Simulation summary

O vacancy with 2 N in place of 2 O beside it near the interface of Al2O3 on GaN(0001), interface 1, GaN (0001) (Ga face)/amorphous Al$_{2}$O$_{3}$, d = 0.8 Å into the Al$_{2}$O$_{3}$ by HSE06 (remark: one site in one model; the defect moves or rebonds away from this site) → net spin moment of the cell at charge 0 0.00 μ_B
O vacancy near the interface of HfO2/SiO2 on Si(001) (model 2), depth 4.6 Å into a-HfO$_{2}$ from the second SiO$_{2}$–HfO$_{2}$ interface (interface 3), bonded to 3 Hf by HSE06 (remark: one site in one model) → net spin moment of the cell at charge 0 0.00 μ_B, d$_{min}$(Hf–Hf) across the vacancy, q = 0 3.40 Å